GaInS3 (P61, hexagonal) by derived from HSE06, and from the study of doping limits (r2SCAN, against HSE06's band edges) -> span between the two doping limits 2.32 eV
MgZn3Te4 (P-43m) by derived from HSE06, and from the study of doping limits (r2SCAN+rVV10, against HSE06's band edges) -> span between the two doping limits 2.27 eV
Cu8GeS6 (Pmn21, orthorhombic) by derived from HSE06, and from the study of doping limits (r2SCAN, against HSE06's band edges) -> span between the two doping limits 0.61 eV
SrGeTeO6 (P312, trigonal) by derived from HSE06, and from the study of doping limits (r2SCAN, against HSE06's band edges) -> span between the two doping limits 2.84 eV
InCd2CuS4 (I-42m, tetragonal) by derived from HSE06, and from the study of doping limits (r2SCAN, against HSE06's band edges) -> span between the two doping limits 0.99 eV
zinc-blende CdTe by derived from HSE06, and from the study of doping limits (r2SCAN, against HSE06's band edges) -> span between the two doping limits 2.19 eV
SrAlSiN3 (P21) by derived from HSE06, and from the study of doping limits (r2SCAN, against HSE06's band edges) -> span between the two doping limits 2.30 eV
anatase TiO2 (I41/amd) by derived from HSE06, and from the study of doping limits (r2SCAN, against HSE06's band edges) -> span between the two doping limits 2.91 eV
double perovskite MoMgBa2O6 by derived from HSE06, and from the study of doping limits (r2SCAN, against HSE06's band edges) -> span between the two doping limits 3.05 eV
ZnMgSi2P4 (I-4, tetragonal) by derived from HSE06, and from the study of doping limits (r2SCAN+rVV10, against HSE06's band edges) -> span between the two doping limits 1.64 eV
Cu3TaTe3S (R3m) by derived from HSE06, and from the study of doping limits (r2SCAN+rVV10, against HSE06's band edges) -> span between the two doping limits 1.51 eV
ZnMg2O3 (Immm, orthorhombic) by derived from HSE06, and from the study of doping limits (r2SCAN, against HSE06's band edges) -> span between the two doping limits 3.56 eV